{"formula": "tantalum vanadium cobalt germanide TaV₃Co₄Ge₄", "sg": "P1̄", "xc": "DFT (r2SCAN)", "cell volume per atom [Å³/atom]": 13}
{"formula": "Pb7SiC4", "sg": "P3m1", "xc": "rev-vdW-DF2", "calculated energy gap [eV]": 0.0}
{"formula": "ZrTaRu2", "sg": "P4/mmm", "xc": "r2SCAN+D3(BJ)-ATM", "density of states within about 0.2 eV of the Fermi energy [states/eV per atom]": 0.748, "average electron speed at the Fermi level [10⁵ m/s]": 3.739}
{"formula": "Ti-Co-Ni compound Ti₅Co₆Ni", "sg": "Immm", "case": "at 4.5 GPa", "xc": "PET-MAD-S 1.6 (machine-learned potential)", "cell volume per atom [Å³/atom]": 12}
{"formula": "C18H10Cl2", "sg": "P-1", "case": "at 2 GPa", "xc": "r2SCAN+D3(BJ)", "remark": "doubtful", "electron effective mass [mₑ]": 4.07}
{"formula": "Mn-Fe compound Mn₁₃Fe₃", "sg": "Amm2", "case": "+2.4% biaxial strain in the (100) plane, other dimensions held", "xc": "hybrid DFT (HSE06)", "density of states within about 0.4 eV of the Fermi energy [states/eV per atom]": 0.429, "spin polarization near the Fermi level [%]": -46.15, "largest local spin magnetic moment μ_spin [μ_B]": 3.643}
{"formula": "CuAu-type NbIr", "case": "-2% uniaxial strain along [001]", "xc": "DFT (PBEsol)", "calculated energy gap [eV]": 0.0, "measured": "unstrained NbIr (phase not stated): band gap 0 eV (a metal, no gap)"}
{"formula": "Fe-Ni compound Fe₂Ni", "sg": "Immm", "case": "+2% biaxial strain in the (010) plane, other dimensions held", "xc": "PBEsol+DMFT", "maximum long-time d-shell magnetic moment in the paramagnetic phase [μ_B]": 1.917, "maximum equal-time d-shell moment [μ_B]": 2.444, "quasiparticle mass enhancement factor m*/mb": 4.240}
{"formula": "yttrium iridium phosphide YIrP", "sg": "P6̄m2", "xc": "PET-OMat-S (machine-learned potential)", "elastic stiffness constant C44 [GPa]": 47.56, "Poisson's ratio (Hill)": 0.369, "polycrystalline P-wave velocity [km/s]": 4.624, "transverse acoustic velocity vT in polycrystalline form [km/s]": 2.108, "Debye characteristic temperature from elastic data [K]": 265.1}
{"formula": "ZrSn₃S₄Te₄", "sg": "C2", "xc": "DFT (PBEsol)", "density of states within about 0.4 eV of the Fermi energy [states/eV per atom]": 0.371}
{"formula": "Au-Cu-Ni-Ga compound Au₂Cu₃NiGa₂", "sg": "Amm2", "xc": "HSE12+SOC", "density of states within about 0.2 eV of the Fermi energy [states/eV per atom]": 0.236}
{"formula": "K2HfBr5I", "sg": "I4mm", "xc": "r2SCAN+rVV10", "calculated energy gap [eV]": 3.0}
{"formula": "Cu-Ni-Pt compound CuNiPt₂", "sg": "P1̄", "xc": "DFT (PBEsol)", "remark": "without LO-TO splitting", "highest-frequency Γ mode without LO–TO splitting [cm⁻¹]": 242}
{"formula": "vanadium selenide V₂Se₅", "sg": "P2₁/m", "xc": "rev-vdW-DF2", "cell volume per atom [Å³/atom]": 23}
{"formula": "AgHg2AlS4", "sg": "I-42m", "xc": "rSCAN", "remark": "doubtful: it includes the strain energy of another functional's geometry", "formation enthalpy [eV/atom]": -0.6}
{"formula": "mercury manganese telluride HgMnTe₂", "sg": "P3m1", "xc": "DFT (PBEsol)", "remark": "not the ground state", "lowest zone-center optical phonon frequency (negative if imaginary) [cm⁻¹]": 26.04, "reflectance at 589 nm [%]": 36.77, "index of refraction at 589 nm": 3.526, "extinction coefficient at 589 nm": 1.349, "index of refraction at 193 nm": 1.488, "extinction coefficient at 193 nm": 1.936}
{"formula": "tin cadmium mercury sulfide Sn₂CdHgS₄", "sg": "P2/m", "xc": "DFT (r2SCAN)", "cell volume per atom [Å³/atom]": 26}
{"formula": "FeTi2S4", "sg": "F-43m", "case": "-1.5% biaxial strain in the (111) plane", "xc": "DFT (PBEsol)", "magnetic moment [μB/atom]": 0.0}
{"formula": "C11b Cr₂Al", "sg": "I4/mmm", "xc": "DFT (LDA)", "density of states within about 0.2 eV of the Fermi energy [states/eV per atom]": 0.874, "average electron speed at the Fermi level [10⁵ m/s]": 2.695}
{"formula": "CsCl-type TiRu", "case": "+6.75% shear strain between [110] and [001]", "xc": "DFT (r2SCAN)", "nearest-neighbor distance averaged over all atoms [angstrom]": 2.574, "smallest first-neighbour distance of ruthenium [angstrom]": 2.574, "maximum distance from Ru to its first-shell neighbors [angstrom]": 2.743}
{"formula": "P2-NaCoO2", "sg": "P63/mmc", "xc": "DFT (PBEsol)", "elastic stiffness constant C33 [GPa]": 240.3, "elastic stiffness constant C44 [GPa]": 61.46, "Poisson's ratio (Hill)": 0.264, "polycrystalline P-wave velocity [km/s]": 7.245, "transverse acoustic velocity vT in polycrystalline form [km/s]": 4.104, "Debye characteristic temperature from elastic data [K]": 645.6}
{"formula": "AgBC₄N₄ (silver tetracyanoborate)", "sg": "P4̄3m", "xc": "HSE03", "strong optical absorption onset E_onset at 10 μm⁻¹ [eV]": 5.782, "reflectance at 589 nm [%]": 5.417, "index of refraction at 589 nm": 1.607, "extinction coefficient at 589 nm": 0.000, "index of refraction at 193 nm": 1.732, "extinction coefficient at 193 nm": 0.657}
{"formula": "Mg-Fe-Ga compound Mg₂Fe₃Ga", "sg": "R3̄m", "xc": "AM05", "density of states within about 0.2 eV of the Fermi energy [states/eV per atom]": 0.912, "spin polarization near the Fermi level [%]": -47.17, "largest local spin magnetic moment μ_spin [μ_B]": 2.246}
{"formula": "YC", "sg": "P-6m2", "xc": "DFT (r2SCAN)", "cell volume per atom [Å³/atom]": 17}